compound	symmetry	case	method	remark	result	experiment
rock-salt PbSe	Fm-3m	(110) surface, 13.1 Å film	HSE06@PBE	-	calculated energy band gap 1.40 eV	bulk PbSe (cubic, Fm-3m): band gap 0.28 eV (298 K)
Al$_{4}$GaInP$_{4}$As$_{2}$	C2, no. 5	neutral Al on the Ga site, 48-atom supercell	HSE06@PBE	-	calculated largest eigenvalue gap in the neighborhood of the Fermi level 2.137 eV; calculated E$_{LUMO}$ − E$_{HOMO}$ 2.137 eV	-
tetragonal Hf$_8$Al$_3$Ge	P422, No. 89	$\mathrm{Zn_{Al}}$ defect (site 2 of 3), 1-in-6 replacement	DFT-PBEsol	-	ΔE$_{sub}$ 0.53 eV	-
tetragonal NbAsO$_5$	P4/nmm, No. 129	$\mathrm{Mo_{As}}$ defect, 1-in-4 replacement	DFT-r2SCAN	-	net μ$_{spin}$ per cell 1 Bohr magnetons; largest atomic spin magnetic moment 0.522 Bohr magnetons	-
tetragonal Li$_2$CN$_2$	I4/mmm, No. 139	$\mathrm{Si_{N}}$ defect, 1-in-18 replacement	DFT-PBE	-	net μ$_{spin}$ per cell 1 Bohr magnetons; largest atomic spin magnetic moment 0.080 Bohr magnetons	-
MnNiTi2O6	R3, no. 146	Cu replacing Ni (CuNi), substituted fraction x = 1/4	DFT-r2SCAN	-	cell length a 5.083 angstrom; c 13.85 angstrom; avg. dopant–NN distance (6 neighbors) 2.133 angstrom; lattice volume change on a per-atom basis -0.067 %	-
monoclinic PtPdTe$_2$S$_2$	Pm, No. 6	-	vdW-DF-cx	-	average DOS within approximately ±0.4 eV of the Fermi level 0.360 states/eV per atom	-
beta-LiPb	Pm-3m	(110) surface, 7.6 Å film	DFT-PBE	-	surface energy 0.45 J m⁻²	-
zinc-blende SiGe	F-43m	(110) surface, 9.8 Å film, hydrogen-capped	DFT-PBEsol	-	calculated E$_g$ (direct) 0.978 eV	-
Tl$_2$O	-	$\mathrm{F_{O}}$ defect in a sheet, 1-in-12 replacement	DFT-r2SCAN	-	cell length a 3.515 angstrom; out-of-plane distance between the outermost atoms 3.173 angstrom; avg. dopant–NN distance (6 neighbors) 2.665 angstrom; per-atom area change ΔA/A$_0$ -0.828 %	-
hexagonal Ge$_3$Si(10$\bar{1}$0) surface	P6$_3$mc, No. 186	H-terminated 3.4 Å slab	HSE06@PBE	-	electron affinity χ 2.76 eV	-
rhombohedral Sn$_4$S$_7$Te	R3m, No. 160	$\mathrm{S_{Sn}}^{×}$ defect (next to 5 S and 1 Te), vs. pure elements, 24 atoms/cell	DFT (LDA)	doubtful: it includes the strain energy of another functional's geometry	formation enthalpy 2.18 eV	-
α-quartz BeF$_2$(0001) surface	-	5.2 Å slab	DFT-PBEsol	-	electron affinity χ 2.35 eV	-
ScAlO3	C2/m	(100) surface, 12.5 Å film	DFT-PBEsol	doubtful: it includes the strain energy of another functional's geometry	surface energy 0.62 J m⁻²	-
rhombohedral Mg$_2$CdZnO$_4$	R$\bar{3}$m, No. 166	$\mathrm{v_{Zn}}^{×}$ defect, 32-site supercell	DFT-PBEsol	-	net μ$_{spin}$ per cell 2.001 Bohr magnetons; largest atomic spin magnetic moment 0.176 Bohr magnetons	-
rhombohedral In$_2$AlGaO$_6$	R3, No. 146	$\mathrm{Ga_{In}}^{×}$ defect (site 2 of 2), 40-site supercell	DFT-PBEsol	-	avg. 1NN radial relaxation around the defect (+ outward, − inward) -0.112 angstrom; max. displacement of host atoms 0.163 angstrom	-
hexagonal AgIn(11$\bar{2}$0) surface	P$\bar{6}$m2, No. 187	6.5 Å slab	PET-OMat-S (machine-learned potential)	-	surface energy 0.42 J m⁻²	-
tetragonal Ta$_4$N$_4$Se$_3$S	I4mm, No. 107	-	DFT-PBEsol	-	polycrystalline longitudinal sound velocity 5.174 km/s; shear sound speed (polycrystalline) 2.447 km/s; Debye temperature derived from elastic moduli 345.3 K	-
trigonal CdHgSe$_2$(11$\bar{2}$0) surface	P3m1, No. 156	4.3 Å slab	DFT (LDA)	doubtful: it includes the strain energy of another functional's geometry	surface energy 0.36 J m⁻²	-
dhcp Al(0001) surface	-	11.8 Å slab	DFT-r2SCAN	-	surface energy 0.95 J m⁻²	Al (fcc, Fm-3m): mean surface energy 1.14 J/m²
Rh	-	(110) surface slab, approx. thickness 8 Å, Fe instead of the outermost Rh	rev-vdW-DF2	-	total magnetic moment per atom 1.19 μ_B/atom	-
BaCaF2Cl2	P4mm	-	BLYP	-	calculated largest eigenvalue gap in the neighborhood of the Fermi level 5.080 eV; calculated E$_{LUMO}$ − E$_{HOMO}$ 5.080 eV	-
rhombohedral Li$_3$Ga$_2$(0001) surface	R$\bar{3}$m, No. 166	4.6 Å slab	DFT-r2SCAN	doubtful	mean nearest-neighbour (NN) spacing 2.571 angstrom; separation of the closest pair of atoms 2.562 angstrom	-
orthorhombic InGa$_2$N$_3$	Cmc2$_1$, No. 36	-	DFT-PBEsol	-	average volume per atom 12.6 Å³ per atom	-